Computed values

[r²SCAN] TaRu5 (space group C2/c): average DOS within approximately ±0.4 eV of the Fermi level = 0.952 states/eV per atom
[HSE06] monoclinic Ir₈ZrY₃ (space group No. 8), Ca_Y defect (next to 12 Ir, 1 Y and 3 Zr), 1 out of 9: average DOS within approximately ±0.4 eV of the Fermi level = 0.499 states/eV per atom
[rVV10] monoclinic ZnSnSeTe (space group No. 8), V_Te⁰ defect, simulation box of 36 atoms: average DOS within approximately ±0.4 eV of the Fermi level = 0.101 states/eV per atom
[PBEsol] Mn2AlSi (space group P4/mmm), As substituting for Si, 1 in 8: average DOS within approximately ±0.4 eV of the Fermi level = 0.933 states/eV per atom, spin polarization near the Fermi level = -55.87 %, cell spin magnetic moment = 18.96 μB, largest single-site spin moment (m_max) = 1.211 μB
[PBEsol] tetragonal Cu₄Rh₃ (space group No. 139), Ag_Rh defect (next to 8 Cu and 4 Rh), dopant: Ag, 6.67%: average DOS within approximately ±0.4 eV of the Fermi level = 0.915 states/eV per atom
[r²SCAN+SOC] hexagonal RhMn₃Nb₂ (space group No. 194): average DOS within approximately ±0.4 eV of the Fermi level = 1.007 states/eV per atom
[r²SCAN] orthorhombic CuMnBa₄Si₆ (space group No. 42) (remark: not the ground state): average DOS within approximately ±0.4 eV of the Fermi level = 0.423 states/eV per atom, spin polarization near the Fermi level = -24.36 %, largest single-site spin moment (m_max) = 4.047 μB, ΔH_mix relative to Ba₂CuSi₃ (Fmmm) and Ba₂MnSi₃ (Fmmm) = 7.082 meV per atom
[PBEsol] TaO2 (space group I41/a), Nb substituting for Ta, 1 in 8: average DOS within approximately ±0.4 eV of the Fermi level = 0.165 states/eV per atom